Computed values

HSE06 (relaxed in HSE06) predicts that interstitial O in amorphous Ga-Zn oxide (Ga:Zn = 1:5) (at a site where it rests at charge 0 as a peroxide ion, with O bonded to Zn at 1.94 Å, Zn at 2.00 Å, and O bonded to Zn at 1.96 Å, Zn at 1.97 Å) (remark: a learned potential made the glass; not checked against measurements, and a related check on crystals missed; one site in one model) has a transition level below conduction band (0/-1) of 0.87 eV, a transition level below conduction band (-1/-2) of 1.42 eV, a transition level above valence band (0/-2) of 1.44 eV, a transition level above valence band (0/-1) of 1.72 eV and a transition level above valence band (-1/-2) of 1.17 eV.
HSE06 (relaxed in HSE06) gives N on O's site in amorphous In-Ga oxide (In:Ga = 3:1) (at an O site originally bonded to In at 2.15 Å, In at 2.16 Å, In at 2.17 Å, In at 2.21 Å) (remark: a learned potential made the glass; not checked against measurements, and a related check on crystals missed; one site in one model; includes a lasting rearrangement of the glass) a transition level below conduction band (+1/0) of 0.93 eV, a transition level above valence band (+1/-1) of 1.15 eV and a transition level above valence band (+1/0) of 1.31 eV.